Relaxed structures from a DFT study of the reaction TiCpCl3* + Si* → TiCpCl2* + SiCl* on Si-terminated C54-TiSi2(111) precovered with 8.8 Si per nm²

They can include metastable forms and reference structures, such as a clean host or a free molecule. Learned potentials proposed many of the starting structures, and made any amorphous part.

A slab (Si80Ti32), relaxed in rev-vdW-DF2 with the first 40 atoms held:
112
Lattice="13.9682 0 0 -5.9337 13.0041 0 0 0 27.5" pbc="T T F"
Si 10.981 0.555 6
Si 1.509 2.181 6
Si 6.006 3.806 6
Si 10.502 5.432 6
Si 1.03 7.057 6
Si 5.526 8.683 6
Si -3.946 10.308 6
Si 0.551 11.934 6
Si 8.08 1.548 6.934
Si -1.392 3.174 6.934
Si 3.104 4.799 6.934
Si 7.601 6.425 6.934
Si -1.871 8.05 6.934
Si 2.625 9.676 6.934
Si 7.122 11.301 6.934
Si -2.35 12.927 6.934
Ti 13.449 0.798 7.256
Ti 3.977 2.423 7.256
Ti 8.473 4.049 7.256
Ti -0.999 5.674 7.256
Ti 3.498 7.3 7.256
Ti 7.994 8.925 7.256
Ti -1.478 10.551 7.256
Ti 3.019 12.176 7.256
Ti 6.051 0.165 8.19
Ti 10.548 1.791 8.19
Ti 1.076 3.416 8.19
Ti 5.572 5.042 8.19
Ti 10.068 6.667 8.19
Ti 0.597 8.293 8.19
Ti 5.093 9.918 8.19
Ti -4.379 11.544 8.19
Si 1.948 1.04 8.512
Si 6.445 2.666 8.512
Si 10.941 4.291 8.512
Si 1.469 5.917 8.512
Si 5.965 7.542 8.512
Si -3.506 9.168 8.512
Si 0.99 10.793 8.512
Si 5.486 12.419 8.512
Si 8.518 0.415 9.439
Si 12.996 2.065 9.439
Si 3.537 3.679 9.418
Si 8.037 5.285 9.432
Si -1.433 6.942 9.418
Si 3.06 8.547 9.424
Si -1.935 11.808 9.415
Si 7.527 10.183 9.452
Si 4.319 1.299 9.708
Si 8.833 2.91 9.743
Si -0.639 4.551 9.694
Si 3.851 6.16 9.71
Si 8.332 7.774 9.695
Si -1.14 9.432 9.687
Si 3.38 11.029 9.726
Si 7.86 12.661 9.704
Si 10.898 0.654 10.62
Si 10.468 5.505 10.603
Si 1.431 2.255 10.668
Si 5.904 3.89 10.719
Si 0.946 7.132 10.671
Si 5.461 8.746 10.722
Si -4.054 10.373 10.663
Si 0.445 12.013 10.677
Ti 1.349 9.641 10.947
Ti 6.828 1.501 10.977
Ti 1.873 4.75 10.987
Ti 6.359 6.37 10.983
Ti -3.107 8.006 11.005
Ti -3.626 12.863 10.982
Ti 11.335 3.162 11.082
Ti 5.848 11.259 11.142
Ti 13.376 0.873 11.89
Ti 3.83 2.508 11.949
Ti -1.078 5.764 11.893
Ti 3.339 7.359 11.931
Ti 7.937 8.937 11.915
Ti -1.639 10.625 11.909
Ti 2.873 12.226 11.944
Ti 8.305 4.096 11.987
Si 3.714 9.827 12.137
Si 4.784 0.148 12.177
Si -0.154 3.417 12.156
Si 4.354 5.061 12.236
Si 8.967 6.622 12.16
Si -0.593 8.306 12.194
Si 8.311 11.503 12.2
Si 9.245 1.705 12.271
Si 5.226 12.979 13.037
Si 10.657 4.771 13.103
Si 1.841 1.05 13.199
Si 6.25 2.599 13.177
Si 1.393 5.954 13.183
Si 5.577 7.691 13.17
Si -3.621 9.178 13.225
Si 0.802 10.803 13.156
Si 7.109 0.381 13.509
Si 11.779 2.247 13.534
Si 7.212 6.107 13.539
Si 1.696 8.6 13.537
Si 2.117 3.668 13.585
Si -2.607 7.025 13.606
Si 6.35 9.967 13.565
Si -3.281 11.809 13.559
Si 4.356 11.08 14.112
Si 0.166 2.301 14.348
Si 9.449 3.071 14.315
Si 4.528 3.868 14.317
Si -0.862 12.026 14.346
Si -0.269 7.157 14.374
Si 8.671 10.396 14.382
Si 7.208 4.096 14.799
